DFT results

Bi$_{5}$Cu$_{4}$S$_{10}$ (No. 12) by r²SCAN -> plasma frequency 1.34 eV, rms Fermi velocity 2.00 ×10⁵ m/s, resistivity times mean free path 65.1 ×10⁻¹⁶ Ω m², lowest plasma frequency 0.46 eV, highest plasma frequency 1.78 eV, resistivity times mean free path along best axis 42.8 ×10⁻¹⁶ Ω m²
Ba$_{2}$PdPaO$_{6}$ (No. 123) by r²SCAN -> plasma frequency 3.08 eV, rms Fermi velocity 8.53 ×10⁵ m/s, resistivity times mean free path 45.7 ×10⁻¹⁶ Ω m², lowest plasma frequency 0.61 eV, highest plasma frequency 3.75 eV, resistivity times mean free path along best axis 31.4 ×10⁻¹⁶ Ω m²
La$_{6}$Zn$_{5}$In (No. 65) by r²SCAN -> plasma frequency 3.26 eV, rms Fermi velocity 3.19 ×10⁵ m/s, resistivity times mean free path 17.2 ×10⁻¹⁶ Ω m², lowest plasma frequency 3.17 eV, highest plasma frequency 3.41 eV, resistivity times mean free path along best axis 15.0 ×10⁻¹⁶ Ω m²
MgRh2Zn2Ga2 (R-3m) by r²SCAN -> plasma frequency 5.50 eV, rms Fermi velocity 6.37 ×10⁵ m/s, resistivity times mean free path 11.3 ×10⁻¹⁶ Ω m², lowest plasma frequency 3.99 eV, highest plasma frequency 6.12 eV, resistivity times mean free path along best axis 9.78 ×10⁻¹⁶ Ω m²
ScZr2N2 (Immm) by r²SCAN -> plasma frequency 4.30 eV, rms Fermi velocity 4.15 ×10⁵ m/s, resistivity times mean free path 12.7 ×10⁻¹⁶ Ω m², lowest plasma frequency 3.93 eV, highest plasma frequency 4.88 eV, resistivity times mean free path along best axis 11.4 ×10⁻¹⁶ Ω m²
Ba$_{6}$RhPt$_{2}$Ag (No. 146) by r²SCAN -> plasma frequency 2.20 eV, rms Fermi velocity 3.51 ×10⁵ m/s, resistivity times mean free path 37.6 ×10⁻¹⁶ Ω m², lowest plasma frequency 2.00 eV, highest plasma frequency 2.56 eV, resistivity times mean free path along best axis 29.4 ×10⁻¹⁶ Ω m²
La$_{6}$Bi$_{3}$Sb$_{2}$Se (No. 12) by r2SCAN+rVV10 -> plasma frequency 2.57 eV, rms Fermi velocity 6.14 ×10⁵ m/s, resistivity times mean free path 46.8 ×10⁻¹⁶ Ω m², lowest plasma frequency 2.27 eV, highest plasma frequency 2.79 eV, resistivity times mean free path along best axis 40.7 ×10⁻¹⁶ Ω m²
NbVB$_{4}$ (No. 71) by r²SCAN -> plasma frequency 4.72 eV, rms Fermi velocity 5.14 ×10⁵ m/s, resistivity times mean free path 12.1 ×10⁻¹⁶ Ω m², lowest plasma frequency 4.39 eV, highest plasma frequency 4.99 eV, resistivity times mean free path along best axis 11.0 ×10⁻¹⁶ Ω m²
Ag3Zn7Ga (P3m1) by r²SCAN -> plasma frequency 6.70 eV, rms Fermi velocity 10.1 ×10⁵ m/s, resistivity times mean free path 11.9 ×10⁻¹⁶ Ω m², lowest plasma frequency 6.38 eV, highest plasma frequency 6.85 eV, resistivity times mean free path along best axis 11.4 ×10⁻¹⁶ Ω m²
ordered Ta$_{2.5}$Nb$_{0.5}$W$_{2}$ (No. 123) by r²SCAN -> plasma frequency 6.63 eV, rms Fermi velocity 5.68 ×10⁵ m/s, resistivity times mean free path 6.89 ×10⁻¹⁶ Ω m², lowest plasma frequency 4.93 eV, highest plasma frequency 7.34 eV, resistivity times mean free path along best axis 5.59 ×10⁻¹⁶ Ω m²
Ag$_{14}$AuBi (No. 38) by r²SCAN -> plasma frequency 5.44 eV, rms Fermi velocity 8.32 ×10⁵ m/s, resistivity times mean free path 15.0 ×10⁻¹⁶ Ω m², lowest plasma frequency 5.37 eV, highest plasma frequency 5.55 eV, resistivity times mean free path along best axis 14.3 ×10⁻¹⁶ Ω m²
YSc$_{2}$Zn$_{9}$ (No. 166) by r²SCAN -> plasma frequency 4.35 eV, rms Fermi velocity 4.66 ×10⁵ m/s, resistivity times mean free path 13.0 ×10⁻¹⁶ Ω m², lowest plasma frequency 4.08 eV, highest plasma frequency 4.48 eV, resistivity times mean free path along best axis 12.3 ×10⁻¹⁶ Ω m²
Nb2V3Ge (P63/mmc) by r²SCAN -> plasma frequency 3.39 eV, rms Fermi velocity 2.69 ×10⁵ m/s, resistivity times mean free path 12.6 ×10⁻¹⁶ Ω m², lowest plasma frequency 3.16 eV, highest plasma frequency 3.81 eV, resistivity times mean free path along best axis 10.1 ×10⁻¹⁶ Ω m²
Pd$_{7}$SnBi$_{2}$As$_{2}$ (No. 139) by r²SCAN -> plasma frequency 4.35 eV, rms Fermi velocity 6.95 ×10⁵ m/s, resistivity times mean free path 19.5 ×10⁻¹⁶ Ω m², lowest plasma frequency 1.59 eV, highest plasma frequency 5.21 eV, resistivity times mean free path along best axis 13.8 ×10⁻¹⁶ Ω m²
La$_{2}$FeGe$_{2}$ (No. 12) by r²SCAN -> plasma frequency 0.96 eV, rms Fermi velocity 1.76 ×10⁵ m/s, resistivity times mean free path 106 ×10⁻¹⁶ Ω m², lowest plasma frequency 0.73 eV, highest plasma frequency 1.19 eV, resistivity times mean free path along best axis 69.8 ×10⁻¹⁶ Ω m²
ZrFe$_{4}$Pt (No. 216) by r²SCAN -> plasma frequency 2.98 eV, rms Fermi velocity 2.11 ×10⁵ m/s, resistivity times mean free path 16.8 ×10⁻¹⁶ Ω m², spin polarisation of current 50 %
Zr$_{3}$Ir$_{2}$Cu (No. 65) by r²SCAN -> plasma frequency 4.41 eV, rms Fermi velocity 4.53 ×10⁵ m/s, resistivity times mean free path 12.1 ×10⁻¹⁶ Ω m², lowest plasma frequency 4.20 eV, highest plasma frequency 4.54 eV, resistivity times mean free path along best axis 12.0 ×10⁻¹⁶ Ω m²
TaNi$_{3}$Pd$_{2}$ (No. 65) by r²SCAN -> plasma frequency 3.61 eV, rms Fermi velocity 3.66 ×10⁵ m/s, resistivity times mean free path 15.4 ×10⁻¹⁶ Ω m², lowest plasma frequency 2.89 eV, highest plasma frequency 4.08 eV, resistivity times mean free path along best axis 12.3 ×10⁻¹⁶ Ω m²
Ca$_{2}$LaCu$_{4}$Ga$_{2}$ (No. 12) by r²SCAN -> plasma frequency 3.53 eV, rms Fermi velocity 4.35 ×10⁵ m/s, resistivity times mean free path 19.0 ×10⁻¹⁶ Ω m², lowest plasma frequency 2.78 eV, highest plasma frequency 4.46 eV, resistivity times mean free path along best axis 13.5 ×10⁻¹⁶ Ω m²
ZrNi2Rh (P4/mmm) by r²SCAN -> plasma frequency 3.97 eV, rms Fermi velocity 3.59 ×10⁵ m/s, resistivity times mean free path 13.9 ×10⁻¹⁶ Ω m², lowest plasma frequency 3.88 eV, highest plasma frequency 4.13 eV, resistivity times mean free path along best axis 11.8 ×10⁻¹⁶ Ω m²
Ba$_{3}$LaS$_{4}$ (No. 13) by r2SCAN+rVV10 -> plasma frequency 2.93 eV, rms Fermi velocity 5.91 ×10⁵ m/s, resistivity times mean free path 34.8 ×10⁻¹⁶ Ω m², lowest plasma frequency 2.82 eV, highest plasma frequency 3.12 eV, resistivity times mean free path along best axis 31.0 ×10⁻¹⁶ Ω m²
Sc$_{4}$Ni$_{3}$Ir (No. 47) by r²SCAN -> plasma frequency 5.49 eV, rms Fermi velocity 5.68 ×10⁵ m/s, resistivity times mean free path 9.54 ×10⁻¹⁶ Ω m², lowest plasma frequency 4.94 eV, highest plasma frequency 5.89 eV, resistivity times mean free path along best axis 8.42 ×10⁻¹⁶ Ω m²
Ba$_{2}$ZnIn$_{7}$ (No. 115) by r²SCAN -> plasma frequency 3.79 eV, rms Fermi velocity 7.14 ×10⁵ m/s, resistivity times mean free path 26.8 ×10⁻¹⁶ Ω m², lowest plasma frequency 2.55 eV, highest plasma frequency 4.28 eV, resistivity times mean free path along best axis 22.2 ×10⁻¹⁶ Ω m²
Pd$_{8}$TeSe$_{2}$ (No. 12) by r²SCAN -> plasma frequency 3.45 eV, rms Fermi velocity 4.03 ×10⁵ m/s, resistivity times mean free path 17.5 ×10⁻¹⁶ Ω m², lowest plasma frequency 2.47 eV, highest plasma frequency 3.95 eV, resistivity times mean free path along best axis 13.2 ×10⁻¹⁶ Ω m²